First-principles data

linear response in PBEsol gives La5ThIn2 (P4/mmm) an electron-phonon coupling parameter λel-ph of 1.36.
linear response in PBEsol gives tetragonal Ba2AgS2Br2 (I4/mmm, no. 139) an electron-phonon coupling parameter λel-ph of 0.21.